compound, symmetry, system, method, remark, result, experimental value
GePbCSn, "R3m, #160", -, r²SCAN, -, density of states within about 0.2 eV of the Fermi level 0.270 states/eV per atom, -
NiS, P4/nmm, at 2 GPa, LDA, -, density of states within about 0.2 eV of the Fermi level 1.051 states/eV per atom; mean Fermi velocity 3.403 10⁵ m/s, -
MnP-type NiGe, -, +1% biaxial strain in the (010) plane, rev-vdW-DF2, -, density of states within about 0.2 eV of the Fermi level 0.336 states/eV per atom, -
TaC, P63mc, -, LDA (VWN), -, density of states within about 0.2 eV of the Fermi level 0.359 states/eV per atom, -
HfCrFe2, P4/mmm, -, PBEsol, -, density of states within about 0.2 eV of the Fermi level 1.072 states/eV per atom; mean Fermi velocity 2.150 10⁵ m/s, -
Fe-Co-Pt-Ni compound FeCoPtNi, "Pmmm, #47", +1% biaxial strain in the (001) plane, PBE, -, "density of states within about 0.2 eV of the Fermi level 0.734 states/eV per atom; mean Fermi velocity 3.598 10⁵ m/s; spin polarisation near the Fermi level -52.83 %; largest spin moment on one atom 2.915 μB; energy relative to the unstrained cell 2.241 meV/atom; mean in-plane stress, positive in tension 2.981 GPa", -
B2 LaMg, "Pm-3m, #221", -, PBEsol, -, "density of states within about 0.2 eV of the Fermi level 1.004 states/eV per atom; mean Fermi velocity 3.751 10⁵ m/s; Drude plasma energy (mean over directions) 3.837 eV; resistivity times mean free path, ρλ (mean over directions) 14.40 10⁻¹⁶ Ω m²", -
Fe, Fm-3m, -, PBEsol, doubtful, density of states within about 0.2 eV of the Fermi level 1.635 states/eV per atom; mean Fermi velocity 3.698 10⁵ m/s; shear modulus (Hill average) 191.4 GPa; Young's modulus (Hill average) 478.3 GPa; elastic constant C11 470.9 GPa; elastic constant C12 242.0 GPa, "Fe (Im-3m): Young's modulus = 206 GPa (commercially pure); Fe (bcc, Im-3m): shear modulus = 81.6 GPa"
HfZrSe2Te2, -, sheet, PBEsol, doubtful, density of states within about 0.2 eV of the Fermi level 0.144 states/eV per atom, -
Hf-Co-Ga compound HfCoGa5, "P4/mmm, #123", +1% biaxial strain in the (001) plane, LAK, -, density of states within about 0.2 eV of the Fermi level 0.333 states/eV per atom, -
La-Au compound LaAu, "Cmcm, #63", +4.5% shear strain between [100] and [001], PBEsol, -, density of states within about 0.2 eV of the Fermi level 0.731 states/eV per atom; mean Fermi velocity 4.354 10⁵ m/s; energy relative to the unstrained cell 4.782 meV/atom; shear stress 1.333 GPa, -
Ru2FeV, Fm-3m, on the lattice of Ru2FeSn, r²SCAN, -, density of states within about 0.2 eV of the Fermi level 0.350 states/eV per atom; mean Fermi velocity 3.698 10⁵ m/s; spin polarisation near the Fermi level -28.36 %; largest spin moment on one atom 3.495 μB, -
barium nitride Ba3N, "P63/mcm, #193", -1% uniaxial strain along [0001], PBE+D3, -, "density of states within about 0.2 eV of the Fermi level 0.706 states/eV per atom; energy relative to the unstrained cell 0.649 meV/atom; uniaxial stress, positive in tension -0.517 GPa", -
Mo-Ru compound Mo2Ru3, "P-3m1, #164", -, rSCAN, -, density of states within about 0.2 eV of the Fermi level 0.938 states/eV per atom, -
strontium manganese iron oxide Sr2MnFeO6, "P4/mmm, #123", -, PBEsol, -, density of states within about 0.2 eV of the Fermi level 0.301 states/eV per atom; spin polarisation near the Fermi level 29.99 %; largest spin moment on one atom 2.822 μB, -
cobalt phosphide CoP4, "Immm, #71", at 3 GPa, PBEsol, -, density of states within about 0.2 eV of the Fermi level 0.487 states/eV per atom, -
Ta-W-Ir-Cu compound TaWIr3Cu, "R3m, #160", -, PBE, -, density of states within about 0.2 eV of the Fermi level 0.851 states/eV per atom, -
hafnium molybdenum carbide HfMoC2, "R-3m, #166", -, PBEsol, -, density of states within about 0.2 eV of the Fermi level 0.311 states/eV per atom; mean Fermi velocity 5.241 10⁵ m/s, -
Ag3Sb, Pmmn, "+3% biaxial strain in the (010) plane, other dimensions held", LDA, -, density of states within about 0.2 eV of the Fermi level 0.250 states/eV per atom, -
TaNbRu2, P4/mmm, "+1.6% biaxial strain in the (001) plane, other dimensions held", PBE, -, density of states within about 0.2 eV of the Fermi level 0.908 states/eV per atom; mean Fermi velocity 3.696 10⁵ m/s, -
HfZr4CN4, R3m, -3% biaxial strain in the (0001) plane, vdW-DF2, -, density of states within about 0.2 eV of the Fermi level 0.306 states/eV per atom, -
FeCu4, R-3m, -, PBE, -, density of states within about 0.2 eV of the Fermi level 0.517 states/eV per atom; spin polarisation near the Fermi level -35.21 %; largest spin moment on one atom 2.549 μB, -
HfCrCSi, "R3m, #160", at 6 GPa, PBE, -, density of states within about 0.2 eV of the Fermi level 0.532 states/eV per atom; mean Fermi velocity 2.343 10⁵ m/s, -
titanium iridium oxide TiIrO3, "R3c, #161", -, BLYP, -, density of states within about 0.2 eV of the Fermi level 0.650 states/eV per atom; spin polarisation near the Fermi level 68.24 %; largest spin moment on one atom 0.408 μB, -